HSE06 predicts that the (010) surface of Rb2H2Te (C2/c) (11.8 Å film) has a theoretical band gap of 2.90 eV. HSE06 predicts that a 2D sheet of monoclinic OsTlOCl4 (C2/m, No. 12) (1 ML) has a theoretical band gap of 0.00 eV. HSE06 predicts that the (11-20) surface of MgHgZn2S4 (R3m) (3.9 Å film) has a theoretical band gap of 3.59 eV. evGW0@r2SCAN predicts that an orthorhombic Ba2SeTe(001) slab (Pmmn, No. 59) (9.6 Å thick) has a theoretical band gap of 3.50 eV. GGA-PBEsol predicts that a trigonal K2CuIrH6(11-20) slab (P-3m1, No. 164) (11.3 Å thick) has a theoretical band gap of 1.37 eV. HSE06 predicts that orthorhombic Mn (Cmcm, No. 63) has a theoretical band gap of 0.00 eV. Experimentally, Mn (phase not stated) has a band gap of 0 eV (a metal, no gap). evGW0@r2SCAN predicts that orthorhombic Zn2SnO4 (Cmmm, No. 65) has a theoretical band gap of 2.61 eV. HSE12 gives orthorhombic V4MoWNi2 (Cmmm, No. 65) a theoretical band gap of 0.00 eV. r²SCAN gives the (110) surface of Sr2CdSb2 (Cmc21) (9.1 Å film) a theoretical band gap of 1.07 eV. SCAN+rVV10 gives a rhombohedral Ag4Sn2Se5(10-11) slab (R-3m, No. 166) (7.2 Å thick) a theoretical band gap of 0.00 eV. HSE06 predicts that tetragonal MnPd2Ga (I4/mmm, No. 139) has a theoretical band gap of 0.00 eV. GGA-PBEsol predicts that a monoclinic MoAs2(110) slab (C2/m, No. 12) (12.1 Å thick) has a theoretical band gap of 0.00 eV. When bulk MoAs2 (C2/m) is measured, the band gap is 0 eV (a metal, no gap). HSE06+D3 gives a 2D sheet of monoclinic AuPS2 (Pm, No. 6) (2-layer slab) a theoretical band gap of 1.45 eV. HISS gives an orthorhombic CuPSe(001) slab (Pnma, No. 62) (10.7 Å thick) a theoretical band gap of 0.00 eV. HSE06 gives Ta4BP (I422) a theoretical band gap of 0.00 eV. HSEsol+SOC predicts that a tetragonal NiGe(001) slab (P4/nmm, No. 129) (9.6 Å thick) has a theoretical band gap of 0.00 eV. optB86b-vdW predicts that orthorhombic Mg2CdS2Se (Cmc2_1, No. 36) has a theoretical band gap of 2.31 eV. HSE06 predicts that orthorhombic Pd2Cu7Al3 (Imm2, No. 44) has a theoretical band gap of 0.00 eV. LDA predicts that orthorhombic SrCa3Ge2 (Pmc2_1, No. 26) has a theoretical band gap of 0.38 eV. GGA-PBEsol predicts that a trigonal Eu2O2S(11-20) slab (P-3m1, No. 164) (7.7 Å thick) has a theoretical band gap of 0.00 eV. HSE06+D3(BJ) predicts that a 2D sheet of triclinic ZrS2Br2 (P-1, No. 2) (4-layer slab) (remark: doubtful: the cell may not be fully relaxed) has a theoretical band gap of 2.30 eV. HSE06 gives a tetragonal Ti2Ru(100) slab (I4/mmm, No. 139) (4.6 Å thick) a theoretical band gap of 0.00 eV. HSE06 gives a thin (11-20)-oriented layer of RbBS2 (with a thickness of about 8 Å) a theoretical band gap of 3.78 eV. r2SCAN+rVV10 predicts that monoclinic ScSbSe2Te (Cm, No. 8) has a theoretical band gap of 0.42 eV. HISS predicts that a tetragonal YTi2Al4(100) slab (I4/mmm, No. 139) (6.8 Å thick) has a theoretical band gap of 0.00 eV. HSE06 predicts that FeCo8 (I4/mmm) has a theoretical band gap of 0.00 eV. GGA-PBEsol predicts that hexagonal LaInO3 (P6_3/mmc, No. 194) has a theoretical band gap of 2.23 eV. optPBE-vdW predicts that a hexagonal Hf4SnC2Se(11-20) slab (P-6m2, No. 187) (5.0 Å thick) has a theoretical band gap of 0.00 eV. r²SCAN predicts that orthorhombic Fe6GaGe (Amm2, No. 38) has a theoretical band gap of 0.00 eV. HSE06 gives La5CoAu2 (Pbam) a theoretical band gap of 0.00 eV. HSE06 predicts that a trigonal LaNiO6I(11-20) slab (P312, No. 149) (5.2 Å thick) has a theoretical band gap of 2.02 eV. r²SCAN predicts that monoclinic Y4CoNi3Sn2 (Cm, No. 8) has a theoretical band gap of 0.00 eV.